Formula & Case & Theory & Remark & Activation energy E$_a$ with respect to the adsorbed reactant state [eV] & ΔE‡_overall (maximum of E$_j$ − E$_i$ with state j after state i) [eV] \\
\hline
low-cristobalite SiO$_2$(101) with 4.9 NH$_2$ per square nanometre & etch step (*O)2SiF2 + HCl(g) → (*O)SiClF2 + *OH (HCl breaking the Si-O back bond; once the site has reacted with 1 HF), 1.63 nm² surface cell & RPBE//r2SCAN+rVV10 & r2SCAN+rVV10 missed its lab check on barriers; a proton is already shared or passed in the adsorbed state; the surface is metastable, as it has a lower form & 1.74 & 1.74 \\